Computed values

Mo1 S4 Se4 Sn3 [P3m1, trigonal] was studied in r²SCAN+rVV10, where its electronic density of states near the Fermi level (within about 0.4 eV) equals 0.308 states/eV per atom.
Within HSE06, Ta5WMn4 [P4/mmm] (at 12 GPa) is found to have an electronic density of states near the Fermi level (within about 0.2 eV) of 0.352 states/eV per atom.